amorphous SiO2 surface bearing 4.1 OH groups per nm², reaction OH* + Hhfac → hfac* + H2O (Hhfac = hexafluoroacetylacetone (enol)), 1.45 nm² cell, gas at 10 Pa by transition-state theory on HSE06-D3(BJ)//r2SCAN+rVV10 (remark: r2SCAN+rVV10 missed its lab check on sticking probabilities; one patch of a glass that a learned potential made; the slab has a lower form) => Arrhenius activation energy of the surface reaction starting from the adsorbed state at 250 °C 1.17 eV, log10 of the rate constant from the adsorbed state in s⁻¹ at 250 °C -0.6, log10(k_−1/s⁻¹) for the reverse step at 250 °C 3.6, log10 of the reaction probability per surface collision at 250 °C -12.0